{"formula": "Zn2Pb2S3Te", "sg": "R3m", "xc": "PBEsol", "atomic volume [Å³/atom]": 26.8}